Calculated properties

gaseous WCl5(OSiMe3), name: pentachloro(trimethylsiloxo)tungsten; ωB97M-V without VV10//ωB97X-D3(BJ) (remark: not checked against measurements); isotropic static electronic polarizability 28.6 Å3